V_O near the a-HfO₂/a-InGaZnO₄ interface, 3-coordinated site (all Hf) in a-HfO₂, 5.6 Å away from interface 2, EF at the top of the a-InGaZnO₄ valence band, μ set by molecular O₂ by r2SCAN (remark: one site in one model; the defect moves or rebonds away from this site; a lower structure may be missing; not checked against measurements) → formation energy, charge state +2 -1.27 eV
V_O near the a-HfO₂/a-InGaZn₄O₇ interface, 3.1 Å from interface 2 in a-HfO₂, coordinated by 3 Hf and 1 Zn, EF at the a-InGaZn₄O₇ VBM, chemical potential referenced to O₂ molecules by HSE06 (remark: one site in one model; not checked against measurements) → formation energy, charge state +1 2.01 eV, formation energy, charge state 0 5.62 eV
CHCC(O)CHCCC on Ir(211) by RPBE//rev-vdW-DF2 (remark: the same calculation in rev-vdW-DF2 missed its lab check) → E_form (ref. CH₄(g), H₂O(g), H₂(g)) 10.65 eV
Mo(cyclo[CCHCHCHCHCH])(C6H6) adsorbed on Mo(321) by RPBE//rev-vdW-DF2 (remark: the same calculation in rev-vdW-DF2 missed its lab check) → formation energy (reference species: Mo(s), CH₄(g), H₂(g)) 13.15 eV
CH₃C(CH)CHC(CH₂)CH₂ on Ru(10-15) by rev-vdW-DF2 (remark: this method missed its lab check) → formation energy ΔEf with respect to gaseous CH₄ and H₂ 4.47 eV
CH3CH(C)NCHCNC(CH)CH2 adsorbed on Ni(111) by optB88-vdW//rev-vdW-DF2 (remark: the same calculation in rev-vdW-DF2 missed its lab check) → E_form (ref. CH₄(g), NH₃(g), H₂(g)) 9.89 eV
self-localized holes in the peroxide configuration (q = +2) in an amorphous In-Zn-O network with 5 In to every 1 Zn, on atoms within a few Å of an O site at the top of the valence band, originally bonded to Zn at 1.97 Å, Zn at 1.99 Å, In at 2.11 Å, In at 2.28 Å, Fermi level at the conduction band minimum, against the perfect film by HISS (remark: a learned potential made the glass; not checked against measurements, and a related check on crystals missed; one site in one model) → formation energy of the defect in the +2 charge state 2.65 eV
interstitial O₂ in amorphous In-Zn-O (In:Zn = 1:3), at a site next to a void, relaxing in charge state 0 to triplet O₂ with one O not bonded to any metal and the other bonded to Zn at 2.47 Å, Fermi level at the CBM, relative to O₂ gas by DD-PBE0 (remark: a learned potential made the glass; not checked against measurements, and a related check on crystals missed; without dispersion; one site in one model) → formation energy of the defect in the 0 charge state 1.24 eV, formation energy of the defect in the -1 charge state 0.43 eV
AlHCl adsorbed on Al-terminated γ-TiAl(110) by optB88-vdW//rev-vdW-DF2 (remark: the same calculation in rev-vdW-DF2 missed its lab check; some starts fell apart, so it may be short-lived) → formation energy using bulk aluminum and the gas-phase HCl molecule as references -2.13 eV
OC(O)CFO on Cu(111) by optB88-vdW//rev-vdW-DF2 (remark: the same calculation in rev-vdW-DF2 missed its lab check) → ΔEf [H₂O(g)/CH₄(g)/HF(g)/H₂(g) reference] 3.82 eV
Sc(cyclo[CCHCHCHCH])CpCl adsorbed on Al/Sc-terminated Al3Sc(111) by optB88-vdW//rev-vdW-DF2 (remark: the same calculation in rev-vdW-DF2 missed its lab check) → formation energy relative to Sc(s), CH₄(g), HCl(g) and H₂(g) 5.56 eV
O vacancy near where SiO₂ meets the (11-20) face of 4H-SiC, 3.0 Å into the amorphous SiO2 from interface 2, at a site bonded to 2 Si, Fermi level at the VBM of 4H-SiC, against O2 molecules by HSE06 (remark: one site in one model; not checked against measurements) → formation energy, charge state +2 5.39 eV, formation energy, charge state +1 6.11 eV, formation energy, charge state 0 5.64 eV
an interstitial N2 molecule in amorphous InGaZnO4 of low density (5.53 g/cm³), at a site beside a void where it rests at charge 0 as an N2 molecule, with N bonded to no metal, and N bonded to no metal, Fermi level at the conduction band minimum, against N2 gas by r2SCAN (remark: a learned potential made the glass; not checked against measurements; without dispersion; one site in one model) → formation energy of the defect in the 0 charge state 0.48 eV
atomic Rh adsorbed on Rh(111) precovered with 9.9 AlF per nm², slab cell with a surface area of 1.01 nm² by optB88-vdW//rev-vdW-DF2 (remark: the same calculation in rev-vdW-DF2 missed its lab check on clean surfaces) → formation energy relative to Rh(s) -0.51 eV, ΔE_ads relative to the clean surface (positive = weaker adsorption) -1.98 eV
an O vacancy near the interface of orthorhombic Hf0.5Zr0.5O2(100) on amorphous SiO2, 5.9 Å into the orthorhombic Hf0.5Zr0.5O2 from interface 1, at a site bonded to 1 Hf + 2 Zr, Fermi level at the VBM of orthorhombic Hf0.5Zr0.5O2, against O2 molecules by HISS (remark: one site in one model; not checked against measurements) → formation energy, charge state +2 -2.10 eV, formation energy, charge state +1 2.15 eV, formation energy, charge state 0 6.88 eV, formation energy, charge state -1 12.68 eV, formation energy, charge state -2 18.63 eV
vacant N site near the junction of Si₄O₅N₂ with the (001) surface of Si, 0.1 Å into the amorphous Si₄O₅N₂ from interface 2, site bonded to 3 Si, EF at the VBM of Si, vs. N₂ molecules by r2SCAN (remark: one site in one model; the defect moves or rebonds away from this site; not checked against measurements) → formation energy, charge state +1 2.57 eV, formation energy, charge state 0 3.32 eV
self-localized holes in the peroxide configuration (q = +2) in an amorphous In-Ga-O network with 1 In to every 5 Ga, within a few Å of an O site at EV, initially d(O–Ga) = 1.81, 1.98 Å and d(O–In) = 2.07 Å, EF = EC, vs. defect-free film by r2SCAN (remark: a learned potential made the glass; not checked against measurements, and a related check on crystals missed; one site in one model; the holes would rather be in the valence band) → formation energy of the defect in the +2 charge state 4.02 eV
F at an interstitial site in amorphous In-Ga-Zn oxide (In:Ga:Zn = 5:1:3 at. ratio), site-averaged, EF at the CBM, relative to ½F₂ by HSE06 (remark: a learned potential made the glass; not checked against measurements) → formation energy of the defect in the -1 charge state -2.81 eV
H_i at the a-SiO₂/a-InGaZnO₄ interface (model no. 2), site in a-InGaZnO₄ at 5.1 Å from interface no. 2, bound to 1 O in the +1 state and to 1 Ga in the -1 state, Fermi energy at the a-InGaZnO₄ valence band edge, vs. H₂ molecules by HSE06 (remark: one site in one model; not checked against measurements) → formation energy, charge state +1 -3.54 eV, formation energy, charge state -1 4.11 eV
N on O's site in amorphous In-Ga-Zn oxide (In:Ga:Zn = 1:3:2), at an O site originally bonded to Ga at 1.87 Å, Ga at 1.87 Å, Ga at 1.88 Å, Fermi level at the conduction band minimum, against ½N2 and ½O2 by HISS (remark: a learned potential made the glass; not checked against measurements, and a related check on crystals missed; one site in one model) → formation energy of the defect in the +1 charge state 6.99 eV, formation energy of the defect in the -1 charge state 3.24 eV
F at an interstitial site in amorphous In-Ga-Zn oxide (In:Ga:Zn = 2:3:1 at. ratio), fluoride site at q = -1, F–In bond lengths 2.09 and 2.23 Å, Fermi level at the CBM, referenced to ½F₂ by HISS (remark: a learned potential made the glass; not checked against measurements; one site in one model) → formation energy of the defect in the -1 charge state -4.17 eV
H interstitial in amorphous In₂O₃, mean over 3 sites with 3 In around the site, Fermi level at the conduction band minimum, against ½H2 by HSE06 (remark: a learned potential made the glass; not checked against measurements) → ΔEf for q = -1, considering only hydridic H for q = -1 1.59 eV
Mo₂N(001) slab (β phase, Mo/N termination) with Mo(NH)(PF₃)₄ adsorbed by RPBE//rev-vdW-DF2 (remark: the same calculation in rev-vdW-DF2 missed its lab check; some starts fell apart, so it may be short-lived) → ΔE_form, energy zero set by solid Mo and HF, PH₃, NH₃ and H₂ gases -5.21 eV
SiHI adsorbed on the Si-terminated Mo₅Si₃(110) surface by rev-vdW-DF2 (remark: this method missed its lab check) → E_form (ref. SiH₄(g), HI(g), H₂(g)) -1.87 eV